Task: estimate the r²SCAN molecular dynamics result for one impact of a neutral 25 eV Ar atom on Br-terminated Si(100)-(2×1) (one Br per dimer atom) (incident along the normal, on a line that passes 0.53 Å from Si 2.5 Å below the top and 1.39 Å from Si 3.8 Å below the top, slab at 0 K, depths below the host's highest atom, negative above it) (remark: one trajectory, not a mean).
Answer: depth of the projectile (at 37.9 fs) -1.29 Å, depth of the projectile (at 44.1 fs) -0.65 Å, depth of the projectile (at 64.2 fs) 1.08 Å, depth of the projectile (at 86.2 fs) 1.55 Å, depth of the projectile (at 239.2 fs) 0.74 Å and depth of the projectile (at 356.8 fs) -1.32 Å